According to r2SCAN+rVV10, Sr2HfSnO6 (P4/mcc) has a conduction-band effective mass of 0.46 m_0. At the DFT-PBE level, ordered Na$_{0.5}$Li$_{0.5}$BCl$_{4}$ (Amm2) (remark: doubtful: it includes the strain energy of another functional's geometry) shows a ΔE$_{f}$ of -1.43 eV/atom. According to r2SCAN+D3(BJ)-ATM+SOC, Li2 O6 Te1 Zr1 (R3) has a calculated bandgap energy of 3.79 eV. Experiment gives Li2 O6 Te1 Zr1 (R3) a band gap of 4.06 eV. At the PET-OMAD-S (machine-learned potential) level, O9 Te1 W2 (Cmmm) (+4.5% shear, axes [001] and [010]) shows an energy relative to the unstrained structure of 5.195 meV per atom and a shear stress component of 2.394 GPa. According to DFT-r2SCAN, ordered ZnS$_{0.625}$Se$_{0.375}$ (P3m1) (-1% uniaxial deformation along [1$\bar{1}$00]) has a direction-averaged hole mass m$_{h}$ (harmonic mean) of 0.467 m_0, an energy relative to the unstrained structure of 0.658 meV per atom and an applied uniaxial stress (σ > 0 for tension) of -0.939 GPa. At the PW91 level, body-centered cubic Mo (ε$_{biax}$ = +1.5% in the (001) plane, all other strains zero) shows a D(E) averaged from about 0.2 eV below to about 0.2 eV above E$_{F}$ of 0.645 states/eV per atom and a mean Fermi speed of 7.624 10⁵ m/s. At the SevenNet-0 (machine-learned potential) level, ordered K$_{0.5}$Na$_{0.5}$BiO$_{3}$ (R3) shows a bulk modulus B$_{0}$ of 49 GPa. According to GW (G0W0 from PBEsol), Ca1 O4 S1 (F$\bar{4}$3m) has a calculated bandgap energy of 8.13 eV. According to DFT (LDA), Bi1 Pb1 Sb1 Te4 (I$\bar{4}$m2) has a V/N of 34.3 Å³/atom. At the DFT-r2SCAN level, Fe1 Li1 O4 Rh1 (Imma) shows a max. atomic spin moment m$_{s}$ of 3.970 μB. According to AM05, ordered Zr$_{0.5}$Ti$_{0.5}$O$_{2}$ (Pmma) (biaxially strained by -1.5% in the (001) plane) has an energy relative to the unstrained structure of 4.691 meV per atom and a ⟨σ$_{∥}$⟩ (tension positive) of -3.938 GPa. According to DFT-PBE, Ag2 Lu1 O4 Ru1 (C2/m) has a V/N of 14.2 Å³/atom. At the PET-OMat-S (machine-learned potential) level, AgBS2 (R3m) shows a V/N of 16.6 Å³/atom. At the MACE-MPA-0 (machine-learned potential) level, Ge1 Pd1 Pt1 Si1 (Pmc2$_{1}$) shows a G$_{VRH}$ of 51.47 GPa and an E$_{Hill}$ of 138.1 GPa. At the DFT-r2SCAN level, Au3 Bi1 Cu3 Sn5 (P3m1) (biaxially strained by +2.4% in the (0001) plane) shows a D(E) averaged from about 0.4 eV below to about 0.4 eV above E$_{F}$ of 0.362 states/eV per atom, an energy relative to the unstrained structure of 10.82 meV per atom and a ⟨σ$_{∥}$⟩ (tension positive) of 3.466 GPa. According to PET-OMat-S (machine-learned potential), In1 Li3 (Fm$\bar{3}$m) (remark: without LO-TO splitting) has a maximum zone-center phonon frequency (no LO-TO splitting) of 348 cm^-1.